1. SrCaGe in F-43m, No. 216: PET-OMat-S (machine-learned potential) shear modulus (VRH average) 18.73 GPa, Hill Young's modulus EH 46.84 GPa, C11 70.47 GPa, C12 11.66 GPa, C44 13.74 GPa, ν (Hill average) 0.250
2. Pb6S5Se in P-3m1, No. 164: GGA-PBEsol shear modulus (VRH average) 32.37 GPa, Hill Young's modulus EH 81.97 GPa, C11 99.51 GPa, C12 30.06 GPa, C13 45.56 GPa
3. Mg6CdZnSe8 in P4/mmm, No. 123: MACE-MPA-0 (machine-learned potential) shear modulus (VRH average) 37.93 GPa, Hill Young's modulus EH 94.90 GPa, C11 114.1 GPa, C12 37.87 GPa, C13 38.35 GPa, C33 114.3 GPa
4. BaCa2PSb in P4mm, No. 99: PET-MAD-S 1.6 (machine-learned potential) shear modulus (VRH average) 16.19 GPa, Hill Young's modulus EH 40.99 GPa, C11 63.72 GPa, C12 10.00 GPa, C13 19.57 GPa, C33 39.67 GPa